Computed values

| crystal | functional | remark | Cahill–Pohl κ_min at 300 K [W/mK] | Cahill minimum lattice thermal conductivity κ_min at high temperature [W/mK] | longitudinal sound velocity vl [km/s] | transverse sound velocity vt [km/s] |
|---|---|---|---|---|---|---|
| glassy SiCOH (atomic ratio Si:C:O:H = 11:69:7:13, 2.649 g/cc) | r2SCAN+rVV10 | a learned potential made the glass | 1.9 | 3.5 | 11.6 | 6.72 |
| glassy Hf–Y–O–N (28 at.% Hf, 7.4 at.% Y, 59.4 at.% O and 5.2 at.% N) | r2SCAN+rVV10 | a learned potential made the glass | 0.93 | 1.0 | 4.99 | 2.58 |